Computed values

With DFT-HSE06, we obtain for a Si vacancy with added 4 H near the interface of HfO2/SiO2 on Si0.75Ge0.25(001) strained to Si (3.1 Å from interface 1 into the Si0.75Ge0.25, whose upper (001) face abuts SiO2) (remark: one site in one model; not checked against measurements) an energy required to remove 4 H as free atoms, with the charge staying at 0 of 12.43 eV and a binding energy relative to 4 atomic H (positive if bound), E_F = 0 at the Si0.75Ge0.25 VBM of 12.43 eV.